| Crystal | Case | Method | Closest C(ads)–Ir(surf) contact [angstrom] | max. C-H bond length (adsorbate) [angstrom] |
|---|---|---|---|---|
| CH3 adsorbed on Ir(111) precovered with 7.8 CH3 per nm² | 1.03 nm² cell | rev-vdW-DF2 | 2.11 | 1.10 |